Simulation summary

crystal	system	method	remark	ligand uptake energy (negative = exothermic) [eV]
chlorinated monoclinic HfO2(-111), with 9.2 Cl per nm²	reaction Hf* + Cl* + HBr(g) → HfBr* + HCl(g) at a top Hf atom (originally bonded to 4 O and 3 Cl), 1.31 nm² cell	HSE06-D3(BJ)//r2SCAN+rVV10	not checked against measurements; includes the strain of a crowded layer; may include a rearrangement of the surface	0.03
amorphous Al₂O₃ film surface carrying 7.2 fluorine atoms per nm²	reaction Al* + F* + Zn(C2H5)2(g) → Al(C2H5)* + ZnF(C2H5)(g) at a top Al atom (originally bonded to 2 O and 2 F), surface unit cell of 1.11 nm²	ωB97M-V//r2SCAN+rVV10	not checked against measurements; one patch of a glass that a learned potential made; the surface is metastable, as it has a lower form	0.60